Simulation summary

Calculations on the reaction O-H* + AlCl3 → O-AlCl2* + HCl (first ligand exchange) on Si(100)-2×1 surface with one OH and one H per dimer and all OH groups aligned on one side of the row (1.18 nm² supercell) with r2SCAN+rVV10 yield a change in zero-point energy from the adsorbed initial state to the transition state of -0.08 eV, a ΔZPE‡ relative to the separated reactants of -0.02 eV, a zero-point energy correction to the adsorption energy before reaction of 0.06 eV and a change in zero-point energy from isolated reactants to isolated products of -0.07 eV.